Simulation summary

AgNaZnSiTe4 (space group I-4), on the lattice of AgCuZnSiTe4 by PET-MAD-S 1.6 (machine-learned potential) => elastic constant C11 66.64 GPa, elastic constant C12 52.82 GPa, elastic constant C13 57.56 GPa, elastic constant C33 73.84 GPa, elastic constant C44 -55.56 GPa